Calculated properties

We ran r2SCAN+rVV10+SOC on Y incorporated on the Ba sublattice in monoclinic BaSrIn₂O₅ (Cc) (site fraction 1/4) (remark: doubtful: it includes the strain energy of another functional's geometry) and found that its energy of substitution is -0.55 eV.